Computed values

- BiSbSe2Br2 (P21/m), on the lattice of BiSbSe2I2: PBE+D3(BJ) avg. NN distance r_NN 2.800 Å, average Br-site bond length (2 nearest neighbors) 3.013 Å
- ordered Sr0.5Ca0.5RuO3 (I-42m), uniaxial [100] strain of +2%, laterally clamped: r2SCAN avg. NN distance r_NN 2.068 Å, minimum first-shell distance around Sr 2.512 Å, largest Sr–ligand distance in the first coordination shell 3.050 Å
- Al2TaTi (C2/m), uniaxial [010] strain of +1.5%, laterally clamped: r2SCAN avg. NN distance r_NN 2.829 Å, minimum first-shell distance around Ta 2.827 Å, largest Ta–ligand distance in the first coordination shell 2.890 Å
- ordered NbMoS2.5Se1.5, atomically thin sheet, strained +2% along both in-plane axes: PBE avg. NN distance r_NN 2.475 Å, thickness d from the bottommost to the topmost atom 3.424 Å, minimum first-shell distance around Mo 2.425 Å, largest Mo–ligand distance in the first coordination shell 2.579 Å
- AlAgO2 (P4/mmm), in the AuAlO2 lattice: PBE+D3(BJ) avg. NN distance r_NN 2.015 Å, average Ag-site bond length (8 nearest neighbors) 2.643 Å
- ordered Sn0.25Ge0.75O2 (C2/m), uniaxial [001] strain of +1%, laterally clamped: LDA avg. NN distance r_NN 1.898 Å, minimum first-shell distance around Sn 2.014 Å, largest Sn–ligand distance in the first coordination shell 2.035 Å
- HfZr2N3 (P-3m1), in the Zr2TiN3 lattice: PBEsol avg. NN distance r_NN 2.211 Å, average Hf-site bond length (6 nearest neighbors) 2.200 Å
- Ni3RuSi8 (Cmmm), under biaxial strain of +1% in the (001) plane, other dimensions fixed: PBEsol avg. NN distance r_NN 2.360 Å, minimum first-shell distance around Ru 2.399 Å, largest Ru–ligand distance in the first coordination shell 2.414 Å
- InIO3 (P6_322), in the LiIO3 lattice: PBEsol avg. NN distance r_NN 2.174 Å, average In-site bond length (6 nearest neighbors) 2.162 Å
- Pd2ThSi2 (I4/mmm), under biaxial strain of +2.4% in the (001) plane, other dimensions fixed: r2SCAN avg. NN distance r_NN 2.629 Å, minimum first-shell distance around Si 2.410 Å, largest Si–ligand distance in the first coordination shell 2.521 Å
- CdGeS2 (I4/mcm), under biaxial strain of +3.6% in the (001) plane, other dimensions fixed: rev-vdW-DF2 avg. NN distance r_NN 2.446 Å, minimum first-shell distance around Ge 2.283 Å, largest Ge–ligand distance in the first coordination shell 2.283 Å
- InSr2LiSb2 (Pmn2_1), shear strain of +1.5% between the [010] and [001] directions: PBE avg. NN distance r_NN 3.074 Å, minimum first-shell distance around Li 2.824 Å, largest Li–ligand distance in the first coordination shell 2.888 Å